Computed values

TM gives TiAgAuGa in P4/nmm, No. 129 (remark: doubtful: it includes the strain energy of another functional's geometry) an energy of mixing from TiAu2Ga and TiAg2Ga in the P4/mmm structure of -14.63 meV/atom.